Computed values

We ran PBEsol (partly with r²SCAN force constants) + T-matrix and Boltzmann transport on interstitial Li in alpha-Ga2O3 (R-3c) (charge +1, no free-carrier scattering, averaged over directions) (remark: the same calculation in r2SCAN missed its lab check on dopants that give free carriers; the defect's scattering is probably a little low) and found that its lattice thermal conductivity at 300 K for a defect concentration of 1 × 10¹⁷ cm⁻³ is 15.3 W/(m K), its κL at 300 K with 1 × 10¹⁸ defects/cm³ is 15.2 W/(m K), its κ_lat(300 K) at a defect concentration of 1×10¹⁹ cm⁻³ is 15.1 W/(m K), its lattice thermal conductivity at 300 K for a defect concentration of 1 × 10²⁰ cm⁻³ is 14.3 W/(m K) and its phonon heat conductivity for 1 × 10²¹ defects per cubic centimeter at 300 K is 10.4 W/(m K).

When Mo on Zn's site in wurtzite ZnO (P63mc) (charge +4, no free-carrier scattering, 1e20 defects/cm³, averaged over directions) is calculated with HSE06 (partly with r²SCAN force constants) + T-matrix and Boltzmann transport (remark: the same calculation in r2SCAN missed its lab check on dopants that give free carriers; the change in the bonds probably reaches beyond the atoms calculated; rough, as an atom is too loosely held to be harmonic), the κ_lat at 300 K with the defects modeled as pure mass disorder is 50.4 W/(m K).

We ran r²SCAN + T-matrix and Boltzmann transport on a Sb substitutional on Si in β-Si3N4 (defects of charge +1, no scattering by free electrons or holes, mean over crystal directions) (remark: this method missed its lab check on dopants that give free carriers; the defect's scattering is probably a little low; may not be converged in the phonon mesh; rough, as it's largely extrapolated to long waves; this method makes the pure crystal's conductivity far too high) and found that its phonon heat conductivity for 1 × 10²¹ defects per cubic centimeter at 300 K is 24.5 W/(m K).

We ran HSE06 (partly with r²SCAN force constants) + T-matrix and Boltzmann transport on a Zr substitutional on C in 3C-SiC (F-43m) (net charge +2, off-centre Zr in the optimised geometry, akin to an interstitial with an adjacent vacancy, scattering by mobile carriers omitted) (remark: the same calculation in r2SCAN missed its lab check on dopants that give free carriers; the defect's scattering is probably a little low; may not be converged in the phonon mesh; from a small supercell, whose images affect the defect strongly) and found that its lattice thermal conductivity at 300 K for a defect concentration of 1 × 10¹⁷ cm⁻³ is 536 W/(m K), its κL at 300 K with 1 × 10¹⁸ defects/cm³ is 496 W/(m K), its κ_lat(300 K) at a defect concentration of 1×10¹⁹ cm⁻³ is 349 W/(m K) and its lattice thermal conductivity at 300 K for a defect concentration of 1 × 10²⁰ cm⁻³ is 159 W/(m K).